Calculated properties

Crystal, Space group, System, Theory, Remark, Result
Au4B, R-3m, (0001) plane strained biaxially by -0.8%, r²SCAN, -, density of states within about 0.2 eV of the Fermi energy 0.326 states/eV per atom; ΔE vs. the undeformed cell 0.858 meV atom⁻¹; mean in-plane stress σ∥ (positive = tensile) -0.903 GPa
NbWMn4, P-3m1, +3% biaxial strain in the (0001) plane, PET-MAD-S 1.6 (machine-learned potential), -, ΔE vs. the undeformed cell 20.07 meV atom⁻¹; mean in-plane stress σ∥ (positive = tensile) 7.845 GPa
Ga4SbBi3, R3m, +3.38% shear strain between [1-100] and [0001], optPBE-vdW, -, theoretical band-gap energy 0.00 eV
PtAg3Au3In5, P3m1, -, PET-OMat-S (machine-learned potential), -, cell volume per atom 22.5 Å³/atom
ordered AgCl0.5I0.5, P3m1, uniaxial strain ε = +1% along [11-20], r²SCAN, -, theoretical band-gap energy 1.36 eV
Ni3PtAu2Cu9, Cm, -, r²SCAN, doubtful, formation energy from the elements 0.09 eV atom⁻¹
La3Co2Sn7, Cmmm, -, SevenNet-l3i5 (machine-learned potential), -, formation energy from the elements -0.59 eV atom⁻¹
borazine (BNH2), -, at p = 1.5 GPa, HISS, -, theoretical band-gap energy 6.67 eV
Al2ZnSnN4, Pm, -, HSE, -, theoretical Eg^dir 2.086 eV; hole effective mass (harmonic mean over directions) 0.648 mₑ
Sr2OTe, P4/nmm, -, G0W0+BSE, -, optical reflectivity at a wavelength of 589 nm 17.04 %; n at 589 nm 2.406
Nb2Hf2C3, R3m, -, MACE-MPA-0 (machine-learned potential), without LO-TO splitting, highest optical phonon frequency at Γ 625 cm⁻¹
FrKNaBi, P-3m1, -, HSE, -, formation energy from the elements -0.42 eV atom⁻¹